Crystal	System	Method	Remark	Reaction energy for dissociation at 0 K [eV]
gas-phase dissociation CF2ICF2I⁺ (rearranged) → CF2I⁺ + CF2I	parent molecule: tetrafluoro-1,2-diiodoethane	ωB97M-V//ωB97X-D3(BJ)	not checked against measurements	2.18